{"formula": "Fe6AlSi", "sg": "P4/mmm", "case": "Ga substituting for Si, 1 in 4", "xc": "PBEsol+DMFT", "largest screened d-shell local moment in the paramagnetic phase [Bohr magnetons]": 1.660, "largest instantaneous d-electron local moment [Bohr magnetons]": 2.255}
{"formula": "Ga₂NiRhSr", "sg": "I4̄m2", "xc": "PBEsol+DMFT", "largest screened d-shell local moment in the paramagnetic phase [Bohr magnetons]": 0.042, "largest instantaneous d-electron local moment [Bohr magnetons]": 1.139, "quasiparticle mass renormalization": 1.094}
{"formula": "MoNV (100) surface", "sg": "P4/nmm", "case": "4.3-Å-thick slab", "xc": "PBEsol+DMFT", "largest screened d-shell local moment in the paramagnetic phase [Bohr magnetons]": 0.438, "largest instantaneous d-electron local moment [Bohr magnetons]": 1.856, "quasiparticle mass renormalization": 1.332}
{"formula": "orthorhombic LaTiO3", "sg": "Pnma", "case": "Sr substituting for La, 1 in 8", "xc": "PBEsol+DMFT", "largest screened d-shell local moment in the paramagnetic phase [Bohr magnetons]": 0.388, "largest instantaneous d-electron local moment [Bohr magnetons]": 1.340}
{"formula": "N₃RuTa₂ (101̄0) surface", "sg": "P6̄2m", "case": "4.4-Å-thick slab", "xc": "PBEsol+DMFT", "largest screened d-shell local moment in the paramagnetic phase [Bohr magnetons]": 0.585, "largest instantaneous d-electron local moment [Bohr magnetons]": 1.711, "quasiparticle mass renormalization": 1.357}
{"formula": "Al₃Cr", "sg": "I4/mmm", "case": "Mo_Cr defect, substitution level 1/8", "xc": "PBEsol+DMFT", "largest screened d-shell local moment in the paramagnetic phase [Bohr magnetons]": 1.925, "largest instantaneous d-electron local moment [Bohr magnetons]": 2.604}
{"formula": "AgCrP2S6", "sg": "P2/c", "xc": "PBEsol+DMFT", "remark": "not the ground state", "largest screened d-shell local moment in the paramagnetic phase [Bohr magnetons]": 3.142, "largest instantaneous d-electron local moment [Bohr magnetons]": 3.350}
{"formula": "C₄HfNbV₂", "sg": "R3m", "case": "Mn_V defect (site 1 of 4), 25% Mn doping", "xc": "PBEsol+DMFT", "largest screened d-shell local moment in the paramagnetic phase [Bohr magnetons]": 1.893, "largest instantaneous d-electron local moment [Bohr magnetons]": 2.520}
{"formula": "Fe₃Mn", "sg": "P4/mmm", "xc": "PBEsol+DMFT", "largest screened d-shell local moment in the paramagnetic phase [Bohr magnetons]": 1.788, "largest instantaneous d-electron local moment [Bohr magnetons]": 2.598}
{"formula": "Br₆NaRb₂Rh", "sg": "P3̄m1", "xc": "PBEsol+DMFT", "largest screened d-shell local moment in the paramagnetic phase [Bohr magnetons]": 0.000, "largest instantaneous d-electron local moment [Bohr magnetons]": 1.120}
{"formula": "alpha-germanium(II) telluride", "case": "Cr_Ge defect, 12.5% Cr doping", "xc": "PBEsol+DMFT", "largest screened d-shell local moment in the paramagnetic phase [Bohr magnetons]": 4.322, "largest instantaneous d-electron local moment [Bohr magnetons]": 4.407}
{"formula": "TiAu2Cu", "sg": "P4/mmm", "case": "(110) surface, 6.3 Å film", "xc": "PBEsol+DMFT", "largest screened d-shell local moment in the paramagnetic phase [Bohr magnetons]": 0.644, "largest instantaneous d-electron local moment [Bohr magnetons]": 1.741, "quasiparticle mass renormalization": 1.528}
{"formula": "AuNiSb (110) surface", "sg": "F4̄3m", "case": "6.4-Å-thick slab", "xc": "PBEsol+DMFT", "largest screened d-shell local moment in the paramagnetic phase [Bohr magnetons]": 0.118, "largest instantaneous d-electron local moment [Bohr magnetons]": 0.968, "quasiparticle mass renormalization": 1.312}
{"formula": "Al₇Fe₈Pt", "sg": "I4/mmm", "case": "close dopant pair", "xc": "PBEsol+DMFT", "largest screened d-shell local moment in the paramagnetic phase [Bohr magnetons]": 1.371, "largest instantaneous d-electron local moment [Bohr magnetons]": 2.080}
{"formula": "chromium diphosphide", "case": "(100) thin film, ca. 7 Å thick", "xc": "PBEsol+DMFT", "largest screened d-shell local moment in the paramagnetic phase [Bohr magnetons]": 0.391, "largest instantaneous d-electron local moment [Bohr magnetons]": 1.940, "quasiparticle mass renormalization": 1.323}
{"formula": "Hf₉Nb₂O₃Ta", "sg": "P3̄m1", "xc": "PBEsol+DMFT", "largest screened d-shell local moment in the paramagnetic phase [Bohr magnetons]": 0.124, "largest instantaneous d-electron local moment [Bohr magnetons]": 1.750, "quasiparticle mass renormalization": 1.035}
{"formula": "gamma-molybdenum monocarbide", "case": "Ru_Mo defect, substitution level 1/18", "xc": "PBEsol+DMFT", "largest screened d-shell local moment in the paramagnetic phase [Bohr magnetons]": 0.099, "largest instantaneous d-electron local moment [Bohr magnetons]": 1.707}
{"formula": "NaTl2CrCl6", "sg": "P-3m1", "case": "(10-10) surface, 11.9 Å film", "xc": "PBEsol+DMFT", "largest screened d-shell local moment in the paramagnetic phase [Bohr magnetons]": 3.053, "largest instantaneous d-electron local moment [Bohr magnetons]": 3.211}
{"formula": "CoCu₂Pt (100) surface", "sg": "I4̄m2", "case": "5.5-Å-thick slab", "xc": "PBEsol+DMFT", "largest screened d-shell local moment in the paramagnetic phase [Bohr magnetons]": 1.828, "largest instantaneous d-electron local moment [Bohr magnetons]": 1.944}
{"formula": "Pd2Ni2Zn3", "sg": "R-3m", "xc": "PBEsol+DMFT", "largest screened d-shell local moment in the paramagnetic phase [Bohr magnetons]": 0.151, "largest instantaneous d-electron local moment [Bohr magnetons]": 0.941, "quasiparticle mass renormalization": 1.468}
{"formula": "GdNi2", "sg": "Fd-3m", "xc": "PBEsol+DMFT", "largest screened d-shell local moment in the paramagnetic phase [Bohr magnetons]": 0.049, "largest instantaneous d-electron local moment [Bohr magnetons]": 1.025}
{"formula": "Ge₂PV₆", "sg": "P31m", "xc": "PBEsol+DMFT", "largest screened d-shell local moment in the paramagnetic phase [Bohr magnetons]": 0.304, "largest instantaneous d-electron local moment [Bohr magnetons]": 1.892}
{"formula": "CLa₂MgMn", "sg": "P4/mmm", "xc": "PBEsol+DMFT", "largest screened d-shell local moment in the paramagnetic phase [Bohr magnetons]": 2.800, "largest instantaneous d-electron local moment [Bohr magnetons]": 3.163}
{"formula": "Al₂CoCrPt₂Ti₂", "sg": "P4̄m2", "xc": "PBEsol+DMFT", "largest screened d-shell local moment in the paramagnetic phase [Bohr magnetons]": 0.797, "largest instantaneous d-electron local moment [Bohr magnetons]": 1.906}